Calculated properties

[hybrid DFT (HSE06)] monoclinic Hg2MgSeTe2(0 1 0) surface [#8], film 4.5 angstroms in thickness: calculated energy band gap = 2.47 eV
[MVS] cubic Tl3Yb(1 1 1) surface [#221], film 10.9 angstroms in thickness (remark: 4f levels left out): calculated energy band gap = 0.00 eV
[hybrid DFT (HSE06)] 1T-CrTe2, 2D sheet, 2-layer: calculated energy band gap = 0.00 eV
[hybrid DFT (HSE06)] orthorhombic ZnCdMgTe3 [#44]: calculated energy band gap = 2.13 eV
[TASK] Pu2O2S [P-3m1], (10-11) surface, 8.8 Å film (remark: doubtful): calculated energy band gap = 0.00 eV
[HISS] monoclinic GaAuAg2F6(0 1 0) surface [#12], film 17.1 angstroms in thickness: calculated energy band gap = 3.92 eV
[DFT-PBEsol] hexagonal TaBaSe3(10-10) surface [#194], film 6.1 angstroms in thickness: calculated energy band gap = 0.00 eV
[hybrid DFT (HSE06)] TaPt2, (001) film, about 8 Å thick ({11-20} on the underlying hexagonal axes), with V for the outermost Ta: calculated energy band gap = 0.00 eV